{"compound": "BaFe2(P2O7)2", "space_group": "C2/c, No. 15", "method": "r2SCAN+U shifted to the HSE06 gap", "long-wavelength refractive index": 1.74, "ε_inf": 3.02, "refractive index at 589 nm": 1.77, "double refraction at long wavelengths": 0.024, "589 nm birefringence": 0.029, "constringence": 28}
{"compound": "NH4BePO4", "space_group": "Pna21", "method": "r2SCAN shifted to the HSE06 gap", "long-wavelength refractive index": 1.56, "ε_inf": 2.42, "refractive index at 589 nm": 1.57, "double refraction at long wavelengths": 0.018, "589 nm birefringence": 0.018, "constringence": 91}
{"compound": "Ni3Se4O10Cl2", "space_group": "C2/m, No. 12", "method": "r2SCAN+U shifted to the HSE06 gap", "long-wavelength refractive index": 1.93, "ε_inf": 3.73, "refractive index at 589 nm": 1.97, "double refraction at long wavelengths": 0.179, "589 nm birefringence": 0.198, "constringence": 31}
{"compound": "Rb2U3SnS8", "space_group": "R3m, No. 160", "method": "r2SCAN+rVV10 shifted to the HSE06 gap", "long-wavelength refractive index": 2.33, "ε_inf": 5.45, "refractive index at 589 nm": 2.94, "double refraction at long wavelengths": 0.464, "589 nm birefringence": 1.190, "direct absorption edge (α = 1 μm⁻¹) [eV]": 2.28}
{"compound": "C7H5ClO3", "space_group": "P2_1/c, No. 14", "method": "r2SCAN+rVV10 shifted to the HSE06 gap", "long-wavelength refractive index": 1.83, "ε_inf": 3.33, "refractive index at 589 nm": 1.89, "double refraction at long wavelengths": 0.400, "589 nm birefringence": 0.461, "constringence": 16}
{"compound": "NaLi2TiBr6", "space_group": "P1, No. 1", "method": "r2SCAN+U+rVV10 shifted to the HSE06 gap", "long-wavelength refractive index": 1.90, "ε_inf": 3.60, "refractive index at 589 nm": 1.96, "double refraction at long wavelengths": 0.027, "589 nm birefringence": 0.037, "direct absorption edge (α = 1 μm⁻¹) [eV]": 2.74}
{"compound": "GaMoO3", "space_group": "C2/c", "method": "r2SCAN+U shifted to the HSE06 gap", "long-wavelength refractive index": 2.01, "ε_inf": 4.03, "refractive index at 589 nm": 2.07, "double refraction at long wavelengths": 0.048, "589 nm birefringence": 0.059, "direct absorption edge (α = 1 μm⁻¹) [eV]": 3.20}
{"compound": "LiHoO2", "space_group": "P2_1/c, No. 14", "method": "r2SCAN shifted to the HSE06 gap", "long-wavelength refractive index": 1.82, "ε_inf": 3.31, "refractive index at 589 nm": 1.85, "double refraction at long wavelengths": 0.023, "589 nm birefringence": 0.026, "constringence": 46}
{"compound": "ScWF6", "space_group": "R-3, No. 148", "method": "r2SCAN+U shifted to the HSE06 gap", "long-wavelength refractive index": 1.57, "ε_inf": 2.47, "refractive index at 589 nm": 1.60, "double refraction at long wavelengths": 0.011, "589 nm birefringence": 0.014, "constringence": 24}
{"compound": "GeSi2S6", "space_group": "C2/c, No. 15", "method": "r2SCAN shifted to the HSE06 gap", "long-wavelength refractive index": 2.31, "ε_inf": 5.32, "refractive index at 589 nm": 2.42, "double refraction at long wavelengths": 0.092, "589 nm birefringence": 0.110, "constringence": 16}
{"compound": "BaSiF6", "space_group": "R-3m, No. 166", "method": "r2SCAN shifted to the HSE06 gap", "long-wavelength refractive index": 1.46, "ε_inf": 2.13, "refractive index at 589 nm": 1.47, "double refraction at long wavelengths": 0.017, "589 nm birefringence": 0.018, "constringence": 130}
{"compound": "K3NaAg2H6", "space_group": "P-3m1, No. 164", "method": "r2SCAN shifted to the HSE06 gap", "long-wavelength refractive index": 1.77, "ε_inf": 3.14, "refractive index at 589 nm": 1.85, "double refraction at long wavelengths": 0.045, "589 nm birefringence": 0.054, "constringence": 13}
{"compound": "CsTlWS4", "space_group": "P2_1/m, No. 11", "method": "r2SCAN+rVV10 shifted to the HSE06 gap", "long-wavelength refractive index": 2.36, "ε_inf": 5.55, "refractive index at 589 nm": 2.55, "double refraction at long wavelengths": 0.136, "589 nm birefringence": 0.199, "constringence": 7.6}
{"compound": "CrZrF6", "space_group": "I4/mmm", "method": "r2SCAN+U shifted to the HSE06 gap", "long-wavelength refractive index": 1.44, "ε_inf": 2.06, "refractive index at 589 nm": 1.45, "double refraction at long wavelengths": 0.012, "589 nm birefringence": 0.012, "constringence": 51}
{"compound": "AgScSnS3", "space_group": "Cmcm, No. 63", "method": "r2SCAN shifted to the HSE06 gap", "long-wavelength refractive index": 3.04, "ε_inf": 9.23, "refractive index at 589 nm": 4.10, "double refraction at long wavelengths": 0.115, "589 nm birefringence": 0.950, "direct absorption edge (α = 1 μm⁻¹) [eV]": 2.06}
{"compound": "Na4In3GaO8", "space_group": "R-3m", "method": "r2SCAN shifted to the HSE06 gap", "long-wavelength refractive index": 1.84, "ε_inf": 3.40, "refractive index at 589 nm": 1.88, "double refraction at long wavelengths": 0.078, "589 nm birefringence": 0.084, "constringence": 31}